Calculated properties

Crystal & Functional & Remark & Result \\
\hline
YRh$_2$ on GaN(10$\bar{1}$0) & r2SCAN with HSE06 band edges & this method failed its lab check & electron barrier 1.44 eV; hole barrier 1.71 eV \\
amorphous Ta0.6Sc0.4O2.1 on 4H-SiC & r2SCAN with hybrid band edges & a learned potential made the glass; this method failed a lab check: barrier for electrons & electron barrier 0.617 eV \\
a-B$_{0.8}$Al$_{0.2}$O$_{1.5}$–GaN interface & r2SCAN with hybrid band edges & a learned potential made the glass & hole barrier 1.714 eV \\
TiAl$_2$ on In$_2$AsP(001) & r2SCAN & - & interface energy 0.69 J/m² \\
largely disordered CaHf deposited on a-Al$_2$O$_3$, with 4.5 interfacial O atoms per nm² & r2SCAN with HSE06 band edges & a learned potential made the glass; doubtful & hole barrier 5.13 eV \\
RhTe$_2$ on 3C-SiC(110) & r2SCAN & - & interface energy 1.85 J/m² \\
Nb$_2$Se$_3$(10$\bar{1}$) grown on SrCO$_3$(101) & r2SCAN+rVV10 & - & shortest distance across 2.25 Å; interface dipole 0.69 eV \\
AuAl2 on Ga2AsSb(110) & r2SCAN & - & interface energy 0.76 J/m² \\